DFT results

crystal & space group & method & theoretical bandgap energy [eV] \\
\hline
Na4LiPu3O12 & Im-3m & HSE & 2.27 \\